Computed values

crystal & symmetry & system & theory & remark & result \\
\hline
baddeleyite-type HfO2 & - & substitutional Sc impurity at the Hf site adjacent to a substitutional N impurity at the O site, charge +1, spin 1/2, on the O site with 3 Hf at a mean 2.08 Å, about C1 symmetry, nucleus: O with 2 Hf at 2.02 to 2.10 Å and 1 Sc at 2.10 Å, 2.63 Å from the atom with the most spin & PBEsol on HSE06 geometries & - & a_iso(¹⁷O) -3.80 MHz; anisotropic ¹⁷O hyperfine coupling constant b (A∥ = a + 2b) -5.21 MHz; nuclear quadrupole coupling constant of ¹⁷O 0.31 MHz; net spin within the atom's Voronoi cell 0.036 electrons \\
beta-Ga2O3 & C2/m & O vacancy defect adjacent to a substitutional Li impurity at the Ga site, charge +1, spin 1/2, on the Ga site with 4 O at a mean 1.84 Å and the O site with 3 Ga at a mean 1.91 Å, about C1 symmetry, nucleus: O with 3 Ga at 1.86 to 1.90 Å, 2.9 Å from the atom with the most spin & DD-PBE0 on HSE06 geometries & - & a_iso(¹⁷O) -4.13 MHz; anisotropic ¹⁷O hyperfine coupling constant b (A∥ = a + 2b) -4.86 MHz; nuclear quadrupole coupling constant of ¹⁷O 6.12 MHz; net spin within the atom's Voronoi cell 0.024 electrons \\
cubic Y2O3 & Ia-3 & interstitial O next to interstitial O, charge +1, spin 1/2, about C1 symmetry, nucleus: O with 1 O at 1.32 Å and 2 Y at 2.30 to 2.32 Å, part of the defect and with the most spin & DD-PBE0 on HSE06 geometries & - & a_iso(¹⁷O) -49.0 MHz; anisotropic ¹⁷O hyperfine coupling constant b (A∥ = a + 2b) -97.5 MHz; nuclear quadrupole coupling constant of ¹⁷O 15.2 MHz; net spin within the atom's Voronoi cell 0.551 electrons \\
α-quartz SiO2 & - & substitutional Ag impurity at the Si site, charge +1, spin 1, about C1 symmetry, nucleus: O with 1 Si at 1.63 Å and 1 Ag at 1.89 Å, 3.15 Å from the atom with the most spin & HSE06 & a lower, rearranged state exists; may be spin-contaminated & a_iso(¹⁷O) -4.41 MHz; anisotropic ¹⁷O hyperfine coupling constant b (A∥ = a + 2b) -22.2 MHz; nuclear quadrupole coupling constant of ¹⁷O -8.90 MHz; quadrupolar asymmetry parameter ηQ 0.54; net spin within the atom's Voronoi cell 0.230 electrons; integrated s spin density inside the atomic PAW sphere 0.003 electrons \\
sapphire (Al2O3) & - & substitutional Rh impurity at the Al site, charge -3, spin 1/2, about C1 symmetry, nucleus: O with 3 Al at 1.79 to 1.86 Å and 1 Rh at 2.12 Å, 2.12 Å from the atom with the most spin & HSE06 & this charge is never the stable one & a_iso(¹⁷O) -41.4 MHz; anisotropic ¹⁷O hyperfine coupling constant b (A∥ = a + 2b) -9.69 MHz; nuclear quadrupole coupling constant of ¹⁷O -1.36 MHz; quadrupolar asymmetry parameter ηQ 0.55; net spin within the atom's Voronoi cell 0.053 electrons; integrated s spin density inside the atomic PAW sphere 0.005 electrons \\
monoclinic ZrO2 & P2_1/c & substitutional Mn impurity at the Zr site, charge +1, spin 2, about C1 symmetry, nucleus: O with 3 Zr at 2.05 to 2.19 Å, 4.1 Å from the atom with the most spin & HSE06 & - & a_iso(¹⁷O) -1.60 MHz; anisotropic ¹⁷O hyperfine coupling constant b (A∥ = a + 2b) -1.51 MHz; nuclear quadrupole coupling constant of ¹⁷O 1.00 MHz; quadrupolar asymmetry parameter ηQ 0.84; net spin within the atom's Voronoi cell 0.031 electrons; integrated s spin density inside the atomic PAW sphere 0.001 electrons \\
tetragonal HfSiO4 & I4_1/amd & interstitial H atom adjacent to a substitutional B impurity at the Si site, charge -1, spin 1/2, about C1 symmetry, nucleus: O with 1 Si at 1.65 Å and 2 Hf at 2.10 to 2.12 Å, 2.61 Å from the atom with the most spin & DD-PBE0 on HSE06 geometries & this charge is never the stable one & a_iso(¹⁷O) -66.0 MHz; anisotropic ¹⁷O hyperfine coupling constant b (A∥ = a + 2b) -8.21 MHz; nuclear quadrupole coupling constant of ¹⁷O -2.42 MHz; net spin within the atom's Voronoi cell 0.061 electrons \\
ZrHfO4 & Pc & O vacancy defect adjacent to a substitutional W impurity at the Hf site, polar orthorhombic phase, Hf and Zr in alternate (001) planes, charge +3, spin 1/2, on the O site with 2 Hf and 2 Zr at a mean 2.19 Å, about C1 symmetry, nucleus: O with 1 W at 1.98 Å and 2 Zr at 2.08 to 2.21 Å, 1.98 Å from the atom with the most spin & HSE06 & - & a_iso(¹⁷O) -2.59 MHz; anisotropic ¹⁷O hyperfine coupling constant b (A∥ = a + 2b) -8.57 MHz; net spin within the atom's Voronoi cell 0.061 electrons; local p-channel spin population (PAW-sphere projection) 0.027 electrons \\
antiferrodistortive TiSrO3 & - & substitutional Mo impurity at the Ti site, charge -1, spin 3/2, about C4h symmetry, nucleus: O with 1 Ti at 1.88 Å, 1 Mo at 2.02 Å and 4 Sr at 2.78 to 2.80 Å, 2.02 Å from the atom with the most spin, mean of 6 alike & r2SCAN on HSE06 geometries & some of the distortion may be the host's own; in a test radical the isotropic part was over 25% off the all-electron value & a_iso(¹⁷O) 0.73 MHz; anisotropic ¹⁷O hyperfine coupling constant b (A∥ = a + 2b) 0.40 MHz \\
MgO & - & Mg vacancy defect adjacent to a substitutional Na impurity at the Mg site, charge 0, spin 3/2, about Cs symmetry, nucleus: O with 5 Mg at 2.13 to 2.22 Å, 2.9 Å from the atom with the most spin & PBEsol on HSE06 geometries & - & a_iso(¹⁷O) -7.76 MHz; anisotropic ¹⁷O hyperfine coupling constant b (A∥ = a + 2b) -21.2 MHz; nuclear quadrupole coupling constant of ¹⁷O -7.24 MHz; net spin within the atom's Voronoi cell 0.473 electrons \\
rutile GeO2 & P42/mnm & Mo on Ge's site, charge +1, spin 1/2, about D2h symmetry, nucleus: O with 2 Ge at 1.91 to 1.92 Å and 1 Mo at 1.92 Å, 1.92 Å from the atom with the most spin, mean of 2 alike & DD-PBE0 on HSE06 geometries & - & a_iso(¹⁷O) 2.65 MHz; anisotropic ¹⁷O hyperfine coupling constant b (A∥ = a + 2b) 1.28 MHz; nuclear quadrupole coupling constant of ¹⁷O 4.72 MHz; net spin within the atom's Voronoi cell -0.005 electrons \\
4H-SiC & P6_3mc & interstitial O atom adjacent to a substitutional Ti impurity at the Si site, 4H polytype, charge +1, spin 1/2, on the quasi-cubic site of Si, about Cs symmetry, nucleus: O with 1 C at 1.37 Å, 1 Si at 1.69 Å and 1 Ti at 1.93 Å, part of the defect, 1.37 Å from the atom with the most spin & DD-PBE0 on HSE06 geometries & - & a_iso(¹⁷O) -4.12 MHz; anisotropic ¹⁷O hyperfine coupling constant b (A∥ = a + 2b) -11.3 MHz; nuclear quadrupole coupling constant of ¹⁷O 8.85 MHz; net spin within the atom's Voronoi cell 0.067 electrons \\
wurtzite ZnO & P63mc & Pd on Zn's site, charge +1, spin 3/2, about C3v symmetry, nucleus: O with 3 Zn at 2.01 to 2.02 Å and 1 Pd at 2.03 Å, 2.03 Å from the atom with the most spin, mean of 3 alike & HSE06 & - & a_iso(¹⁷O) -22.6 MHz; anisotropic ¹⁷O hyperfine coupling constant b (A∥ = a + 2b) -11.6 MHz; nuclear quadrupole coupling constant of ¹⁷O -3.71 MHz; quadrupolar asymmetry parameter ηQ 0.15; net spin within the atom's Voronoi cell 0.301 electrons; integrated s spin density inside the atomic PAW sphere 0.010 electrons \\
tetragonal ZrSiO4 & I4_1/amd & substitutional La impurity at the Zr site adjacent to a substitutional La impurity at the Zr site, charge +2, spin 2, about C2 symmetry, nucleus: O with 1 Si at 1.67 Å and 2 Zr at 2.24 to 2.32 Å, 5.67 Å from the atom with the most spin, mean of 2 alike & HSE06 & the defect's images may have set the spin's place & a_iso(¹⁷O) -14.6 MHz; anisotropic ¹⁷O hyperfine coupling constant b (A∥ = a + 2b) -16.7 MHz; nuclear quadrupole coupling constant of ¹⁷O -5.33 MHz; quadrupolar asymmetry parameter ηQ 0.86; net spin within the atom's Voronoi cell 0.407 electrons; integrated s spin density inside the atomic PAW sphere 0.010 electrons \\
hexagonal La2O3 & P-3m1 & Ge on La's site next to interstitial O, charge 0, spin 1/2, about C1 symmetry, nucleus: O with 1 O at 2.19 Å and 5 La at 2.49 to 2.88 Å, with the most spin & DD-PBE0 on HSE06 geometries & this charge is never the stable one & a_iso(¹⁷O) -84.9 MHz; anisotropic ¹⁷O hyperfine coupling constant b (A∥ = a + 2b) -86.7 MHz; nuclear quadrupole coupling constant of ¹⁷O -9.23 MHz; net spin within the atom's Voronoi cell 0.564 electrons \\
anatase TiO2 & I41/amd & Y on Ti's site next to Y on Ti's site, charge -1, spin 1/2, about C1 symmetry, nucleus: O with 3 Ti at 1.91 to 2.01 Å, 2.59 Å from the atom with the most spin & DD-PBE0 on HSE06 geometries & - & a_iso(¹⁷O) -12.9 MHz; anisotropic ¹⁷O hyperfine coupling constant b (A∥ = a + 2b) -9.67 MHz; nuclear quadrupole coupling constant of ¹⁷O 1.24 MHz; net spin within the atom's Voronoi cell 0.056 electrons \\